| formula | space group | system | method | remark | result |
|---|---|---|---|---|---|
| W2IrCo | P4/mmm | Ni_Co, 1 in every 8 substituted | HSEsol | - | density of states within about 0.4 eV of the Fermi energy 0.358 states/eV per atom |
| Sr4Zn3Ge | Pmm2 | Zn_i^{×}, 32-atom supercell, elemental reference states | vdW-DF | doubtful: it includes the strain energy of another functional's geometry | defect formation energy 0.73 eV |
| ScHfZr6 | Amm2 | vanadium dopant on a Hf site, 1 in every 4 substituted | GGA-PBEsol | - | density of states within about 0.4 eV of the Fermi energy 1.072 states/eV per atom |
| CsCaHF2 | P4/mmm | Na_Ca, 1 in every 6 substituted | BEEF-vdW | - | cell spin magnetic moment 0.998 μB; max. atomic spin moment m_s 0.104 μB |
| Nb2VCr | C2 | - | HSE | - | atomic volume 15.1 Å³/atom |
| GaAlPAs | P3m1 | (11-20) surface, 7.8 Å film | PET-OMat-S (machine-learned potential) | - | E_surf 0.62 J/m^2 |
| RaMg2S3 | Immm | Cl_S (6-fold site), 1 in every 27 substituted | r²SCAN | - | unit-cell edge length a 4.197 Å; b lattice parameter 5.253 Å; lattice parameter c 13.01 Å; ⟨d⟩ from the doped site to its 2 NNs 2.616 Å; volumetric strain based on volume per atom -0.098 % |
| InCr4NiSe8 | I-4m2 | As_Se (next to 3 Cr and 1 Ni), 1 in every 16 substituted | GGA-PBEsol | doubtful | density of states within about 0.4 eV of the Fermi energy 0.404 states/eV per atom; spin polarization near the Fermi level 52.19 %; cell spin magnetic moment 20.91 μB; max. atomic spin moment m_s 2.843 μB |